When an O atom (bonded to 3 In and 1 Zn; 3.24 Å from the defect) at interstitial H (charge -1; as H on metal; nearest metals In at 1.9 Å, In at 2.2 Å, Ga at 2.9 Å, Zn at 2.9 Å and In at 3.1 Å) in amorphous oxide with a metal composition of In:Ga:Zn = 10:1:1 is calculated with r²SCAN (remark: not checked against measurements; a learned potential made the glass; usually not the lowest form at this charge; without the cell's charged background, about 0.2 eV higher per unit of positive charge; with the core hole its sign may differ), the initial-state ΔBE(O 1s) vs. the O mean in the defect-free film is 0.16 eV and the O 1s BE shift (initial state only, same atom, defective minus pristine) is 0.12 eV. When the ligand transfer Cl* + Zn(C2H5)2 → C2H5* + ZnCl(C2H5), which hands C2H5 to a top Cu atom (originally bonded to 3 Cl) on CuCl(110) facet (1.60 nm² surface cell) is calculated with HSE06-D3(BJ)//r2SCAN+rVV10 (remark: r2SCAN+rVV10 missed its lab check on barriers; the saddle may be that of another motion; the whole slab distorted, so it may not be the real surface), the reaction barrier with respect to the adsorbed reactant is 0.78 eV, the transition state energy with respect to the separated reactants is 0.00 eV and the reverse barrier from the adsorbed products is 0.06 eV. When a single Mo adatom at a close-packed step on vicinal Nb(110) is calculated with transition-state theory on RPBE with PBEsol's prefactor (remark: the same calculation in r2SCAN+rVV10 missed its lab check on barriers; the adatom is metastable, as it's lower once it enters or rearranges the surface; the slab's magnetism may be an artefact), the single-path rate of adatom descent at the step via the hopping mechanism at 25 °C is 3.2e-14 s⁻¹, the single-path rate of adatom descent at the step via the hopping mechanism at 100 °C is 4.9e-09 s⁻¹, the single-path rate of adatom descent at the step via the hopping mechanism at 250 °C is 0.0040 s⁻¹ and the single-path rate of adatom descent at the step via the hopping mechanism at 400 °C is 7.6 s⁻¹. We ran PBEsol on rescaled r2SCAN geometries on phosphorus trapped by the titanium vacancy in TiSi (Pnma) (P adjacent to 2 Si and 6 Ti, one Si_Ti antisite formed by Si vacating its own site, E_f(vacancy) included, P source: PH3 (releasing H2), reference state for removed Ti: pure element) (remark: not checked against measurements) and found that its solution energy E_sol excluding zero-point energy is 3.09 eV and its ΔE_sol (with r2SCAN ZPE correction) is 2.91 eV.